Computed values

At the DFT-PBEsol level, HfSn3O6 (No. 123) (at 2 GPa) shows a V/N of 13.5 Å^3/atom.